glassy TiO2, reaction Ti-O + HCl → Ti-Cl + H-O of one molecule with one Ti-O bond, final state of the reaction at one typical site: 2.03 Å bond, attacked Ti with 6 O neighbors, leaving O with 3 Ti neighbors, angles to the bond 107° and 118° by r2SCAN+rVV10 (remark: a learned potential made the glass; other bonds change too; the molecule splits at another bond first) => q_Bader(attacked Ti) 2.32 e, Bader charge on the leaving O atom -1.28 e, Bader charge q of the Cl from the incoming molecule -0.61 e, Bader charge q(H) of the transferred atom 0.68 e